Calculated properties

With PBEsol, we obtain for tetragonal Co2DySi2(100) (I4/mmm, no. 139) (film thickness 3.8 Å) a mean distance to the nearest neighbour of 2.349 Å, a distance between the film's outermost nuclei of 2.416 Å and a shortest distance between two atoms of 2.254 Å.